{"compound": "HoLiGe", "space_group": "P-62m", "method": "r2SCAN+SOC", "remark": "The undoped crystal's own electrons and holes change the coefficient by 10 μV/K or more up to 10²⁰ per cm³ at 300 K, up to 10²⁰ at 600 K and up to 10²¹ at 900 K, and the second set's often at heavier doping and lower temperature too. Those values, of which some even have their sign reversed, hang on the overlap, and on giving electrons and holes the same relaxation time. r2SCAN can close a real gap. In the DFT code and without spin-orbit coupling, HSE06 gives these bands no gap", "undoped Seebeck coefficient (300 K) [μV/K]": -37, "undoped Seebeck coefficient (600 K) [μV/K]": -33, "undoped Seebeck coefficient (900 K) [μV/K]": -26}